First-principles data

The (110) surface of ScHfZn2 [Fm-3m] (4.6 Å film) was studied in DFT-LDA (remark: doubtful: it includes the strain energy of another functional's geometry), where its surface energy equals 1.9 J/m².

the (11-20) Pb3MgS4 surface [R-3m] (thickness t = 10.1 Å) was studied in PET-MAD-S 1.6 (machine-learned potential), where its surface energy equals 0.5 J/m².

The (100) surface of LaAuN [P4/nmm] (9.1 Å film) was studied in r2SCAN meta-GGA, where its surface energy equals 1.3 J/m².

The (10-11) surface of Ca4Pt3 [R-3m] (12.4 Å film) was studied in GGA-PBEsol, where its surface energy equals 0.9 J/m².

Within HSE12, the (1 0 0) AlIn2Sr2 surface [C2/m] (thickness t = 10.4 Å) (remark: doubtful: it includes the strain energy of another functional's geometry) is found to have a surface energy of 0.9 J/m².

the (0 0 1) Cu6NiPt5 surface [Immm] (thickness t = 5.7 Å) was studied in EAM (force field), where its surface energy equals 2.5 J/m².

the (0 0 1) HgRb2GeSe4 surface [I-42m] (thickness t = 17.3 Å) was studied in DFT-LDA (remark: doubtful: it includes the strain energy of another functional's geometry), where its surface energy equals 0.7 J/m².

The (11-20) surface of PdTe [R3m] (22.1 Å film) was studied in mBEEF (remark: doubtful: it includes the strain energy of another functional's geometry), where its surface energy equals 0.4 J/m².